Simulation summary

1. CoNi3Ag2 (P2/m): MACE-MPA-0 (machine-learned potential) B_0 133 GPa
2. ordered Mg₀.₇₅Zn₀.₂₅Se (No. 166): PBEsol B_0 69 GPa
3. CdRhNiHg (F-43m): PBEsol B_0 157 GPa
4. Mg3 Pt2 Rh1 (No. 123): HSE06 B_0 130 GPa
5. Cu1 Hf1 Ta1 Zr1 (No. 139): PBEsol B_0 141 GPa
6. Ag2 Cu1 Mg3 (No. 123): PBEsol B_0 74 GPa
7. ordered Al₀.₈Ga₀.₂N (No. 71): SevenNet-0 (machine-learned potential) B_0 275 GPa
8. Al1 In1 Sc1 (No. 216): HSE12s B_0 64 GPa